DFT results

r2SCAN gives Ag2 Cs3 F9 Zn1 (space group P4/mmm, No. 123) a bare conduction-electron plasma energy Ep of 2.25 eV, an unscreened plasma energy (minimum over polarisation directions) of 0.80 eV, a lowest plasmon frequency of 2.00 eV, a spectral width of the transmission window above the plasmon of 6.51 eV, a fraction of incident sunlight absorbed by an opaque specimen of 60 % and a T_vis of a 10 nm film of 97 %. r2SCAN gives Al4 Au1 Cu3 La2 (space group P-4m2, No. 115) an intraband plasma frequency of 4.66 eV, a root-mean-square Fermi velocity of 4.91 ×10⁵ m/s, an interconnect figure of merit ρλ of 12.3 ×10⁻¹⁶ Ω m², a lowest free-carrier plasma energy of 3.78 eV, a highest plasma frequency ωp in any direction of 5.05 eV and a figure of merit ρλ along the optimal transport axis of 10.6 ×10⁻¹⁶ Ω m². HSE06 gives ordered Rb0.5K0.5ReO4 (space group C2/m, No. 12) a calculated E_gap of 5.90 eV. r²SCAN+rVV10 predicts that Ag1 Ba1 S4 Sn2 (space group Cmcm, No. 63) has an ε2^inter(3 eV) of 10 and an ε2^inter(5 eV) of 8.8. r²SCAN+U gives Bi1 Cu2 F8 (space group I222, No. 23) a mean net atomic charge of Bi from Bader analysis of 2.57 e, a mean net atomic charge of Cu from Bader analysis of 1.45 e and a mean net atomic charge of F from Bader analysis of -0.68 e. r²SCAN+rVV10 gives BaNiPuSe3 (space group Cmcm) a Ni–Se nearest-neighbor distance of 2.42 Å, a Pu–Se nearest-neighbor distance of 2.79 Å and a Ba–Se nearest-neighbor distance of 3.22 Å. r2SCAN predicts that the 193Ir Mössbauer spectrum of Ir1 Rh5 S8 (space group F-43m, No. 216) has an Ir Mössbauer isomer shift with respect to iridium metal of -0.41 mm/s and a nuclear quadrupole splitting of Ir of 0.00 mm/s. r2SCAN gives ordered Cs0.5Rb1.5ZnPb (space group Pm, No. 6) a Bader volume averaged over Cs sites of 44.6 Å3, a Bader volume averaged over Rb sites of 34.8 Å3, a Bader volume averaged over Zn sites of 34.0 Å3 and a Bader volume averaged over Pb sites of 58.8 Å3. r²SCAN+rVV10 gives C14H14CoN8O2 (space group P2_1/c, No. 14) an elastic stiffness constant C44 of 11.2 GPa, an elastic stiffness constant C55 of 7.3 GPa, an elastic stiffness constant C66 of 16.9 GPa, an elastic stiffness constant C15 of -3.4 GPa, an elastic stiffness constant C25 of -7.3 GPa and an elastic stiffness constant C35 of -1.8 GPa. r2SCAN gives Cs2 Li1 O4 P1 (space group Cmc2_1, No. 36) a mean net atomic charge of Cs from Bader analysis of 0.87 e, a mean net atomic charge of Li from Bader analysis of 0.90 e, a mean net atomic charge of P from Bader analysis of 3.84 e and a mean net atomic charge of O from Bader analysis of -1.62 e. r2SCAN gives Cu4 Sc2 Zn3 (space group C2/m, No. 12) an intraband plasma frequency of 4.47 eV, a root-mean-square Fermi velocity of 4.87 ×10⁵ m/s, an interconnect figure of merit ρλ of 12.8 ×10⁻¹⁶ Ω m², a lowest free-carrier plasma energy of 4.02 eV, a highest plasma frequency ωp in any direction of 4.79 eV and a figure of merit ρλ along the optimal transport axis of 11.3 ×10⁻¹⁶ Ω m². r2SCAN predicts that Ba2 Ir1 Rh3 Sb4 (space group P-4m2, No. 115) has a Rh–Sb nearest-neighbor distance of 2.66 Å, an Ir–Sb nearest-neighbor distance of 2.69 Å and a Ba–Sb nearest-neighbor distance of 3.54 Å.